LDA predicts that a 2D slab of Ga₃TeSeS (+1.5% biaxial strain in its plane) has a conduction-band effective mass of 0.18 m_e. PBE+D3(BJ) gives B₂NP in P3m1 (at 3 GPa) a density of states within about 0.4 eV of the Fermi energy of 0.215 states/eV per atom. PBE gives rhombohedral CoMnLa₂O₆ a density ρ of 6.856 g/cc, a nearest-neighbor distance averaged over all atoms of 2.039 Å, an a of 5.555 Å, a length of lattice vector c of 13.26 Å and a Co-site bond length averaged over the 6 nearest neighbours of 2.027 Å. PBEsol predicts that InLi₄H₄ in I4/m has a density ρ of 2.593 g/cc, a nearest-neighbor distance averaged over all atoms of 1.981 Å, an a of 7.020 Å, a length of lattice vector c of 3.810 Å and an In-site bond length averaged over the 4 nearest neighbours of 2.515 Å. LDA+U gives SnTiBa₂O₆ in P4/mmm (remark: doubtful) a directionally averaged hole effective mass (harmonic mean) of 1.382 m_e. PET-MAD-S 1.6 (machine-learned potential) gives a sheet of WMoS4 a formation energy from the elements of -0.80 eV/atom. rigid-ion Morse (force field) gives rutile tin dioxide (+2.4% biaxial strain in the (110) plane, other dimensions held) a lowest zone-center optical phonon frequency (negative if imaginary) of 163.5 cm^-1. HSE06@PBE gives calcite-type gallium borate a computed band gap E_g of 6.05 eV.